DFT results

According to DFT-HSE06, Al2Cu2SeTe3 in C2 (remark: doubtful: it includes the strain energy of another functional's geometry) has a formation energy per atom of -0.58 eV/atom.